HSE03 run on ordered Mg₀.₅Cd₀.₅S₀.₇₅Se₀.₂₅ in #47 finished: theoretical Eg = 0.67 eV
HLE16 run on ordered Mg₀.₄Cd₀.₂Zn₀.₄Se in #160, (112̄0)-oriented surface, 6.2-Å-thick slab finished: theoretical Eg = 3.06 eV
r2SCAN meta-GGA run on ZrPdIn2 in P4/mmm, (110) surface, 6.8 Å film finished: vacuum work function = 4.16 eV
r2SCAN meta-GGA run on Ba₂FeBiO₆ (barium iron bismuth oxide) in #225, (1 1 0)-oriented surface, 8.7-Å-thick slab (remark: not the ground state) finished: electron affinity = 4.10 eV